Computed values

crystal	case	method	remark	result
the reaction cyclo[CH(SiCl3)CHCHCHCH]* → cyclo[CH(SiCl2)CHCHCHCH]* + Cl* on Si-terminated Mo3Si(110)	-	r2SCAN+rVV10//rev-vdW-DF2	the same calculation in rev-vdW-DF2 missed its lab check; DFT didn't follow the whole path	activation barrier from the adsorbed reactant 0.70 eV; energy of the transition state relative to the gas-phase reactant -0.12 eV
bond scission step MoNF$_2$* → MoF$_2$* + N* on the Mo/N-terminated (001) facet of β-Mo$_2$N	-	rev-vdW-DF2	this method missed its lab check; the saddle has no imaginary mode on a rigid slab; the barrier may be too low, as DFT didn't follow the whole path	activation barrier from the adsorbed reactant 1.19 eV
splitting of chemisorbed AlHF into adsorbed AlH and a fluorine adatom on Al-terminated Al$_3$Ti(110)	-	rev-vdW-DF2	this method missed its lab check	activation barrier from the adsorbed reactant 0.52 eV
splitting of cyclo[CH$_2$CH$_2$CHCHCH] into cyclopentadiene and atomic hydrogen on tungsten (110) (all species adsorbed)	-	RPBE//rev-vdW-DF2	-	activation barrier from the adsorbed reactant 0.20 eV
CH$_3$NHCH$_2$CH(a) → CH$_3$NCH$_2$CH(a) + H(a) on NiSi(111)-Ni/Si	-	optB88-vdW//rev-vdW-DF2	the same calculation in rev-vdW-DF2 missed its lab check; the surface itself rearranges; the barrier may be far too high, as the path may not begin at the reactant's lowest pose	activation barrier from the adsorbed reactant 1.01 eV
the reaction cyclo[CCHCCHCH]* → CHCCHCHC* on N-terminated ε-TaN(10-11)	-	r2SCAN+rVV10//rev-vdW-DF2	the same calculation in rev-vdW-DF2 missed its lab check	activation barrier from the adsorbed reactant 1.26 eV
the reaction cyclo[C(CHC)CCCHCH]* → CCHCHC(C)CHC* on Ru(0001)	-	r2SCAN+rVV10//rev-vdW-DF2	the same calculation in rev-vdW-DF2 missed its lab check	activation barrier from the adsorbed reactant 0.62 eV
cleavage of cyclo[CH(SiI$_2$)CHCHCHCH]* into C5H5* and SiI$_2$* on the Si-terminated (021) facet of C49-phase TiSi$_2$ (cell edges a < c < b)	-	rev-vdW-DF2	this method missed its lab check	activation barrier from the adsorbed reactant 1.29 eV
reaction Si2H6* → SiH3SiH2* + H* on Si-terminated CoSi2(111) precovered with 6.3 CH2CHCH2 per nm²	1.12 nm² surface supercell	rev-vdW-DF2	this method missed its lab check on clean surfaces' barriers; the surface itself rearranges; the search may have missed a lower arrangement of the layer; the barrier may be too low, as DFT didn't follow the whole path; a lower path may have been missed	activation barrier from the adsorbed reactant 2.08 eV; energy of the transition state relative to the gas-phase reactant 1.71 eV
CH$_3$CH(CH$_3$)OH* dissociation to CH$_3$CH(CH$_3$)O* + H* at the (110) surface of molybdenum	-	optB88-vdW//rev-vdW-DF2	the same calculation in rev-vdW-DF2 missed its lab check	activation barrier from the adsorbed reactant 0.30 eV; energy of the transition state relative to the gas-phase reactant -0.78 eV
the reaction CH3CC* → CH2CC* + H* on Si-terminated PtSi(011) (axes b < a < c)	-	optB88-vdW//rev-vdW-DF2	the same calculation in rev-vdW-DF2 missed its lab check	activation barrier from the adsorbed reactant 1.25 eV
the reaction RhO2* → RhO* + O* on Rh(111)	-	rev-vdW-DF2	this method missed its lab check	activation barrier from the adsorbed reactant 0.24 eV
reaction Al(N(CH3)2)2(EtCp)* → Al(N(CH3)2)(EtCp)* + N(CH3)2* on Al-terminated RuAl(100)	-	optB88-vdW//rev-vdW-DF2	the same calculation in rev-vdW-DF2 missed its lab check	activation barrier from the adsorbed reactant 0.88 eV; energy of the transition state relative to the gas-phase reactant -2.49 eV
the reaction CH3CH2NHCH3* → CH3CHNHCH3* + H* on Ir(111)	-	optB88-vdW//rev-vdW-DF2	the same calculation in rev-vdW-DF2 missed its lab check	activation barrier from the adsorbed reactant 0.82 eV; energy of the transition state relative to the gas-phase reactant -0.79 eV
the reaction CoH(PF3)2* → CoH(PF3)* + PF3* on Co/Si-terminated CoSi(100)	-	optB88-vdW//rev-vdW-DF2	the same calculation in rev-vdW-DF2 missed its lab check	activation barrier from the adsorbed reactant 0.79 eV
the reaction CH3CH* → CH3C* + H* on Si-terminated tetragonal WSi2(112)	-	r2SCAN+rVV10//rev-vdW-DF2	the same calculation in rev-vdW-DF2 missed its lab check; the surface itself rearranges	activation barrier from the adsorbed reactant 0.86 eV
CNC(CH2)NC* dissociation into CH2CNC* and CN* on Co(0001)	-	RPBE//rev-vdW-DF2	-	activation barrier from the adsorbed reactant 1.76 eV
the reaction CoCp(CO)2* → CoCp(CO)* + CO* on Al/Co-terminated CoAl(110)	-	RPBE//rev-vdW-DF2	the program warned about an electronic state; it probably has a faster way to split	activation barrier from the adsorbed reactant 0.04 eV; energy of the transition state relative to the gas-phase reactant -1.23 eV
CH$_3$C(CH$_2$)NC(CH$_3$)NC(CH$_2$)CH$_2$* dissociation to CH$_3$C(CH)NC(CH$_3$)NC(CH$_2$)CH$_2$* + H* at the (111) surface of copper	-	RPBE//rev-vdW-DF2	-	activation barrier from the adsorbed reactant 1.17 eV
cleavage of one H atom from adsorbed CH$_2$CCHC(CH$_2$)O to form CH$_2$C(O)CHCCH* and H* on the Sc/Si termination of ScSi(010) (axes chosen so that c < a < b)	-	rev-vdW-DF2	this method missed its lab check	activation barrier from the adsorbed reactant 1.08 eV
bond scission of adsorbed SiH$_3$SiH$_2$SiH$_2$ that gives SiH$_3$SiH$_2$* and SiH$_2$* on Si-terminated MoSi$_2$(112) with the tetragonal crystal structure	-	r2SCAN+rVV10//rev-vdW-DF2	the same calculation in rev-vdW-DF2 missed its lab check	activation barrier from the adsorbed reactant 0.63 eV
CH$_2$NH$_2$(a) → CHNH$_2$(a) + H(a) on Al$_3$Sc(111)-Al/Sc	-	rev-vdW-DF2	this method missed its lab check	activation barrier from the adsorbed reactant 1.11 eV
splitting of chemisorbed C$_2$H$_6$ into adsorbed C$_2$H$_5$ and a hydrogen adatom on Al-terminated Al$_3$Ta(110)	-	rev-vdW-DF2	this method missed its lab check	activation barrier from the adsorbed reactant 1.61 eV; energy of the transition state relative to the gas-phase reactant 1.40 eV
SiH$_3$(a) → SiH$_2$(a) + H(a) on Ti$_5$Si$_3$(0001)-Si/Ti	-	r2SCAN+rVV10//rev-vdW-DF2	the same calculation in rev-vdW-DF2 missed its lab check; run without spin, with rev-vdW-DF2's change with spin added; the program warned about an electronic state	activation barrier from the adsorbed reactant 0.68 eV